HSE06 run on SrAu₂SnS₄ (I222, No. 23) finished: volume = 27 Å³/atom
BLYP run on KB₂SbO₆ (R3̄, No. 148), Liᵢ⁰ center, relative to the pure elements, supercell of 40 atoms (remark: doubtful: it includes the strain energy of another functional's geometry) finished: formation energy = -1.2 eV
HSE06 run on SrCuMnSe₃ (P2₁/m, No. 11) finished: calculated band gap = 0.0 eV
r²SCAN run on Gd₃YSc₄O₁₂ (Pm, No. 6) finished: mean electron effective mass = 2.36 m_e
PBEsol run on (100) TiFe₂Al₅ surface (I4/mmm, No. 139), 5.9 Å thin film finished: work function = 4.5 eV
MGGAC run on Cs₂PtF₄Cl₂ (I4/mmm, No. 139) finished: mean electron effective mass = 1.32 m_e
N12 run on ZrNi₅Pt₃ (Imm2, No. 44) finished: net magnetic moment = 0.2 μB/atom
PET-OMAD-S (machine-learned potential) run on InGa3Al4N6P2 (Cm) finished: longitudinal speed of sound in a polycrystal = 7.323 km/s, transverse speed of sound in a polycrystal = 4.035 km/s, elastic Debye temperature = 562.7 K
r²SCAN run on TiAl3-type Pd3In (I4/mmm), Lu substituting for Pd (site 1 of 2), 6.67% Lu finished: density of states within about 0.4 eV of the Fermi level = 0.348 states/eV per atom
WC run on (110) HfTe₄ surface (P4/mcc, No. 124), 13.8 Å thin film finished: density of states within about 0.2 eV of the Fermi level = 0.253 states/eV per atom
r²SCAN run on In2GaV3C3Ge3, sheet (remark: doubtful) finished: work function = 4.0 eV
PBEsol run on Mn3Ge2 (R-3m), (10-11) surface, 16.8 Å film (remark: doubtful) finished: mean distance to the nearest neighbour = 2.422 Å, distance between the film's outermost nuclei = 16.01 Å, shortest distance between two atoms = 2.311 Å
PBEsol run on Ti2Te (C2/m), (001) surface, 9.4 Å film (remark: doubtful: the average over energy may be far from the value at the Fermi level itself, and can even change the other way) finished: density of states within about 0.2 eV of the Fermi level = 1.101 states/eV per atom
PET-OMat-S (machine-learned potential) run on Sc2Au2Zn3 (C2/m), neutral Zn interstitial, 28-atom cell, from the pure elements finished: formation energy = 0.6 eV
HSE06 run on Ag2CdP2S6, neutral P-on-S antisite in a sheet, 33-atom cell, from the pure elements finished: formation energy = 2.0 eV
r²SCAN run on Ca₂Cu₄ZnGe₃ (P4̄m2, No. 115), V_Ge⁰ center (5-fold site), 30-atom host supercell finished: density of states within about 0.4 eV of the Fermi level = 0.389 states/eV per atom